Calculated properties

According to PET-OMat-S (machine-learned potential), SrLu2HfO6 (R-3) (-1% biaxial strain in the (0001) plane) has an atomic volume of 15 Å3/atom.
According to PET-OMat-S (machine-learned potential), rhombohedral Ni3N2 (R-3c) has an atomic volume of 9 Å3/atom.
According to SG4, trigonal ordered Cd0.75Zn0.25S0.75Te0.25 (P3m1) (at 3 GPa) has an atomic volume of 24 Å3/atom.
According to GGA-PBEsol, tetragonal LuFeNO (P4/mmm) has an atomic volume of 11 Å3/atom.
At the r²SCAN+D3(BJ) level, Bi2AsSe2 (C2/m) shows an atomic volume of 28 Å3/atom.
According to HSE06, tetragonal LiCd2InSe4 (I-42m) (+3% biaxial strain in the (001) plane) has an atomic volume of 28 Å3/atom.
At the PET-MAD-S 1.6 (machine-learned potential) level, orthorhombic TiNb3Ga4 (Pmm2) (+3% biaxial strain in the (001) plane) shows an atomic volume of 17 Å3/atom.
At the GGA-PBEsol level, monoclinic Fe2Ir4Au3 (C2/m) shows an atomic volume of 15 Å3/atom.
At the r²SCAN level, hexagonal KCuH3 (P63/mmc) shows an atomic volume of 13 Å3/atom.
At the rVV10 level, tetragonal Ru2CoPt4Cu (P4/mmm) (-1.5% biaxial strain in the (001) plane) shows an atomic volume of 14 Å3/atom.
According to r²SCAN, orthorhombic Ti3Rh6SnPb2 (Immm) has an atomic volume of 16 Å3/atom.
At the GGA-PBEsol level, rhombohedral Ca2NiPdO6 (R3) shows an atomic volume of 12 Å3/atom.